DFT results

formula; case; theory; remark; Al 2p3/2 binding energy shift relative to Al bonded to 3 C in gas-phase trimethylaluminum [eV]
hydroxylated α-Al2O3(1-102), with 4.1 terminal OH and 4.1 bridging OH per nm²; "Al atom (in C2H6Al; bonded to 2 C, and to 2 O of the surface) of reacted AlMe3 (split into C2H6Al (on Al and O) and CH3 (on Al)), coverage 0.82 per nm²"; PBEsol ΔSCF on r2SCAN+rVV10 geometries; "not checked against measurements; other products may be lower"; -0.43